Crystal, Space group, System, Method, Result
gamma-MoC, -, -, r²SCAN, width of the hyperbolic range of photon energy 0.02 eV; chroma C* 5; lightness L* 76; redness a* 1; yellowness b* -5; least plasma energy over polarisations 3.76 eV
LiTi2N3, "C2/c, monoclinic", -, r²SCAN, formation energy -1.61 eV/atom
Bi2TeS2, "R3m, rhombohedral", temperature: 300, r2SCAN+rVV10, lattice thermal conductivity along c at 300 K by the Boltzmann equation in r2SCAN 0.88 W/(m K)
La4Si3, I-43d, "temperature: 600, bands: hse06, doping: 19", "Boltzmann transport with scattering in proportion to the density of states (r2SCAN's bands fitted to HSE06's, with spin-orbit coupling)", "Seebeck coefficient with 10¹⁹ electrons per cm³ at 600 K, with scattering in proportion to the density of states 40 μV/K; Seebeck coefficient with 10¹⁹ holes per cm³ at 600 K, with scattering in proportion to the density of states 32 μV/K"